First-principles data

Compound, Case, Functional, Remark, Quadrupole coupling C_Q of ¹⁷O [MHz]
"InGaZnO4 (amorphous, low density, 5.53 g/cm³)", "O atom (bonded to 2 In and 1 Ga at 1.86 to 2.10 Å), pristine, quenched model 6", HSE06 on r²SCAN geometries, such values missed their lab check; a learned potential made the glass, 5.24